compound & space group & case & functional & remark & result \\
\hline
amorphous InGaZnO4 (cooled at 3 K/ps) & - & O atom (bonded to 1 In, 1 Ga and 2 Zn; to 1 In, 1 Ga and 1 Zn without the defect; 3.18 Å from the defect) at an O vacancy (charge 0; the missing O was bonded to 2 Ga and 1 Zn; nearest metals Zn at 1.4 Å, Ga at 1.6 Å, Ga at 2.6 Å, Ga at 3.2 Å and Zn at 3.5 Å) & HSE06 on r2SCAN geometries & such values missed their lab check; a learned potential made the glass; the sign means little, as η is near 1 & ¹⁷O quadrupolar coupling constant C_Q -2.87 MHz \\
loss of one I atom from adsorbed MoOI to the Mo(321) surface, leaving MoO* and I* & - & - & r2SCAN+rVV10//rev-vdW-DF2 & the same calculation in rev-vdW-DF2 missed its lab check; an earlier saddle may be higher & activation energy from the adsorbed reactant 0.14 eV \\
the reaction SiO* → O* + Si* on Si-terminated C54-TiSi2(111) & - & - & harmonic transition-state theory on r2SCAN+rVV10//rev-vdW-DF2 & the same calculation in rev-vdW-DF2 missed its lab check on barriers & log10(k1/s⁻¹), forward step, T = 200 °C 8.7; log10(k1/s⁻¹), forward step, T = 300 °C 9.4; log10(k1/s⁻¹), forward step, T = 400 °C 10.0; common logarithm of the reaction probability per molecule striking the surface from the gas at 300 °C 0.0 \\
α-cristobalite SiO2(101) with 4.9 single silanols per nm² & - & F atom (bonded to P; one of 5 alike) of intact adsorbed PF5, coverage 0.61 per nm² & PBEsol ΔSCF on r2SCAN+rVV10 geometries & its lab check passed, but had no case like this; at best metastable, as a reacted form is lower & F 1s binding energy (referenced to the vacuum level of the adsorbate-free surface, calibrated to one measured line) 692.98 eV \\
gas-phase electron-impact dissociative ionization PdOF + e⁻ → F⁺ + PdO + 2e⁻ & - & - & ωB97M-V//ωB97X-D3(BJ) & not checked against measurements & thermodynamic energy threshold E_thr at 0 K 21.04 eV \\
gas-phase electron-impact dissociative ionization NbFCl4 + e⁻ → F⁺ + NbCl4 + 2e⁻ & - & - & PBE0-D3(BJ)//ωB97X-D3(BJ) & not checked against measurements & thermodynamic energy threshold E_thr at 0 K 21.84 eV \\
aluminum-doped wurtzite Zn0.67Mg0.33O (8.33% of the cation sites) with 4.17% compensating cation vacancies & - & zero external stress, random alloy modelled by one Zn26Mg16Al4O48 SQS & LDA & not checked against measurements & static dielectric tensor component ε11 = ε22 at constant strain (3 ∥ c) 7.49; εzz (static, z ∥ c) at constant strain 9.05 \\
amorphous HfO2 surface bearing 6.7 OH groups per nm² & - & reaction O-H* + RuO4 → O-RuO3(OH)*, 1.19 nm² supercell & HSE06-D3(BJ)//r2SCAN+rVV10 & r2SCAN+rVV10 missed its lab check on barriers; one patch of a glass that a learned potential made & ETS − E(separated reactants) 0.78 eV \\
gaseous Pt(EtCp)Me3 & - & - & ωB97M-V//PBE0-D3(BJ) & - & spin multiplicity of the lowest-energy spin state 1 \\
perovskite SrTiO3 with 1 Al for Ti and 1 F for O in 4 formula units & - & lowest arrangement found, stress-free, space group P4, pseudocubic axes a ≤ b ≤ c & PBEsol & the same calculation in PBEsol on the r2SCAN+rVV10 structure missed its lab check & optical dielectric constant ε_opt (E ∥ a) 5.34; electronic dielectric constant ε∞ along b 5.34; c-axis electronic dielectric constant 5.07 \\
α-aluminum(III) oxide & - & tin atom occupying an aluminum lattice site (SnAl), charge -1, atom: Sn with 6 O at 2.16 to 2.40 Å, part of the defect & PBEsol ΔSCF on r2SCAN geometries & such values missed their lab check, which had only other elements & ΔEB(Sn 3d) relative to Sn_Al (q = +1) -2.88 eV \\
3C-SiC (space group F-43m) with 0.926% of the C atoms replaced by Ga (4.5×10²⁰ cm⁻³) & - & periodic dopants in charge state q = 0, undoped lattice parameters from r2SCAN, w/o SOC & r2SCAN & not checked against measurements & calculated change in the gap between the host-like VBM and CBM on doping 0.083 eV \\
clean cobalt (0001) surface & - & full inhibitor layer of acetic acid (bound by AcOH → C2H3O2* + ½ H2), 1.47 nm² slab cell, inhibitor loading 6.8 molecules/nm² & r2SCAN+rVV10 & - & mean surface-adsorbate O-Co bond length 2.07 angstrom; mean Bader charge of the largest adsorbed fragment of a molecule -0.67 e; Δμz of the cell relative to the uninhibited surface, with z along the outward normal and positive meaning positive end outward 1.81 e Å \\
amorphous In-Ga-Zn-O (In:Ga:Zn = 10:1:1) & - & O atom (bonded to 4 In; 2.80 Å from the defect) at an O vacancy (charge 0; the missing O was bonded to 3 In; nearest metals In at 1.5 Å, In at 1.9 Å, In at 2.6 Å, In at 3.0 Å and In at 3.5 Å) & HSE06 on r2SCAN geometries & such values missed their lab check; a learned potential made the glass & ¹⁷O quadrupolar coupling constant C_Q 1.50 MHz \\
isolated neutral Cr–Br atom pair & - & energies in the center-of-mass system, classical scattering by the repulsive branch of the lowest state identified & scalar-relativistic PBE0 & not checked against measurements & momentum-transfer cross section at 100 eV 3.93 Å²; momentum-transfer cross section at 300 eV 2.40 Å²; momentum-transfer cross section at 1000 eV 1.24 Å²; momentum-transfer cross section at 3000 eV 0.613 Å² \\
bare W(110) & - & Mo(C6H6)2 adsorbed on a full inhibitor layer of bis(dimethylamino)dimethylsilane (bound by SiMe2(NMe2)2 → SiC4H12N* + C2H6N*; 1.3 per nm²), 1.48 nm² cell & transition-state theory on r2SCAN+rVV10 & not checked against measurements; a structure isn't fully relaxed; with estimated vibrations & Ea(molecular desorption, 250 °C) in the Arrhenius rate law 0.52 eV; base-10 logarithm of the Arrhenius A factor for non-dissociative desorption in s⁻¹ at 250 °C 16.4; log10 of the rate coefficient for molecular desorption in s⁻¹ at 150 °C 10.2; log10 of the rate coefficient for molecular desorption in s⁻¹ at 250 °C 11.4; log10 of the rate coefficient for molecular desorption in s⁻¹ at 350 °C 12.2 \\
Ti adatom on free-standing DV-graphene & - & adatom binding site, substrate supercell of 70 atoms & r2SCAN+rVV10 & - & φ on the metal-atom side 3.89 eV \\
short-circuited SrRuO3/BaTiO3/SrRuO3 (001) capacitor with a tetragonal P4mm film and SrO-terminated electrodes & - & TiO2-terminated film of 17 cation planes under -3% biaxial strain, cubic perovskite SrRuO3 electrodes coherently strained to the film, sharp interfaces, monodomain & HSE06 band edges on the r2SCAN+rVV10 line-up & this method missed its lab check; sensitive to spin; carriers spilled into the film in r2SCAN+rVV10, so barriers and fields reflect a pinned band edge, not the interface & Φn (P pointing away from the interface) 1.85 eV; n-type SBH (polarization into the interface) 0.39 eV; p-type Schottky barrier with polarisation pointing away from the interface 1.57 eV; p-type SBH (polarization into the interface) 3.04 eV \\
amorphous In-Ga-Zn-O (In:Ga:Zn = 1:3:2) & - & Ga atom (bonded to 5 O at 1.86 to 2.05 Å), quenched structure 2, no defects & r2SCAN with semicore states & such values missed their lab check; a learned potential made the glass & ⁷¹Ga quadrupole coupling constant (C_Q) 29.2 MHz \\
gallium(III) antimonide & F-43m & (110) antiphase boundary, free-hole density of 10×10²⁰ /cm³ & r2SCAN & not checked against measurements & planar fault energy 171 mJ/m² \\
GaEt3 adsorbed on fluorinated wurtzite ZnO(10-10), with 11.9 F per nm² & - & coverage 0.75 per nm², intact & r2SCAN+rVV10 & partly dissociated, with a bond stretched by over 18%; the surface is metastable, as it has a lower form; at best metastable, as a reacted form is lower in r2SCAN+rVV10; a bond of the surface opens & adsorption-induced deformation energy of the surface 1.66 eV; molecular deformation energy on adsorption 1.80 eV; ΔE_int of the deformed adsorbate and slab -4.78 eV; nonlocal correlation contribution to the adsorption energy (dispersion) -0.50 eV \\
amorphous In-Ga-Zn-O (In:Ga:Zn = 1:4:1) & - & In atom (with a share of the trapped electrons; neighbours O at 2.13, 2.18, 2.20 and 2.26 Å; nearest metal Ga at 2.65 Å; 4.54 Å from the defect) at interstitial H (charge -1; as a hydroxyl; nearest metals Ga at 2.4 Å, In at 2.4 Å, Ga at 2.6 Å, Ga at 2.7 Å and Ga at 3.3 Å) & r2SCAN & not checked against measurements; a learned potential made the glass; metals trap two of the electrons, and in HSE06 such forms are almost never as stable as charge +1; includes a lasting rearrangement of the glass; without the cell's charged background, about 0.2 eV higher per unit of positive charge; with the core hole its sign may differ & initial-state chemical shift of the In 1s binding energy from its mean in the defect-free film -0.12 eV; In 1s binding energy shift without final-state effects, relative to the same atom in the absence of the defect -0.13 eV \\
the reaction Ru(C2H5)Cp(CO)2* → Ru(C2H5)Cp(CO)* + CO* on Ru(0001) precovered with 1.3 (Cp) per nm² & - & 1.59 nm² cell & harmonic transition-state theory on rev-vdW-DF2 & this method missed its lab check on clean surfaces' barriers; may be too fast, as any rise to the separated fragments isn't counted & log10(k1/s⁻¹), forward step, T = 200 °C 12.5; log10(k1/s⁻¹), forward step, T = 300 °C 12.6; log10(k1/s⁻¹), forward step, T = 400 °C 12.6; log10 of the probability of reaction per impinging gas molecule at 300 °C, provided the layer does not block it 0.0 \\
clean (0001) surface of titanium & - & etch step CF4(g) → CF3 (on 3 Ti) + F (on 3 Ti) (CF4 breaking its C-F bond), 1.19 nm² surface cell & RPBE//r2SCAN+rVV10 & not checked against measurements; its electronic state is in doubt; r2SCAN+rVV10's magnetism here may be an artefact & adsorption energy before reaction (negative if bound) 0.09 eV; ΔE_rxn (separated reactants → product) -2.50 eV \\
Si(111) with one Br on each top Si atom & - & etch step (*Si)3SiBr + Br2(g) → (*Si)2SiBr2 + *SiBr (Br2 breaking the Si-Si back bond), 1.15 nm² surface cell & rev-vdW-DF2//r2SCAN+rVV10 & not checked against measurements & adsorption energy before reaction (negative if bound) -0.21 eV \\
zirconium(III) nitride & Fm-3m & freestanding [110]-oriented nanowire, 0.43 nm in diameter,, periodic Zr2N2 cell of 4 atoms, current parallel to the wire, at 300 K & PBEsol on rescaled r2SCAN geometries & not checked against measurements; gapped, so only thermal carriers conduct and the value is very unsure & ballistic conductance Gb 0.0479 G₀; specific ballistic conductance Gb/A 0.0253 ×10¹⁵ S/m²; ballistic G/A as a fraction of the bulk value 0.0221; relative conductivity σ/σ_bulk (constant-τ approximation, same τ for both) 0.0044 \\
cubic boron monophosphide & - & germanium atom occupying a boron lattice site (GeB), net charge +1 e & HSE06 (partly with r2SCAN force constants) + T-matrix & not checked against measurements; from a small supercell, whose images affect the defect strongly & ν_res for phonon scattering 4.9 THz \\
gas-phase dissociative electron attachment e⁻ + SeCl(NEtMe) → Se(NEtMe)⁻ + Cl & - & - & CCSD(T)//ωB97X-D3(BJ) & not checked against measurements & thermodynamic energy threshold E_thr at 0 K 1.01 eV \\
amorphous In-Ga-Zn-O (In:Ga:Zn = 1:1:4) & - & Zn atom (bonded to 4 O; 2.80 Å from the defect) at an O vacancy holding one H (charge +1; as H on metal; the missing O was bonded to 4 Zn; nearest metals Zn at 1.9 Å, Zn at 2.1 Å, Zn at 2.4 Å, Zn at 2.8 Å and Zn at 2.9 Å) & HSE06 on r2SCAN geometries & such values missed their lab check; a learned potential made the glass & C_Q(⁶⁷Zn) 17.8 MHz \\
SiCl2F2(ads) → SiCl2F(ads) + F(ads) on Si-terminated NbSi2(10-12) & - & - & rev-vdW-DF2 & this method missed its lab check & activation energy from the adsorbed reactant 0.88 eV; ETS − E(gas-phase reactant) 0.56 eV \\
a (100) superlattice of anatase TiO2 and ZrO2 & - & 2 and 1 cation planes in turn, stress-free, space group C2/m & LDA & not checked against measurements & calculated bandgap 2.40 eV \\
gas-phase dissociation PH2(NEtMe)⁺ → PH2 + NEtMe⁺ (rearranged) & - & - & ωB97M-V//ωB97X-D3(BJ) & not checked against measurements & ΔE of dissociation at 0 K 0.24 eV \\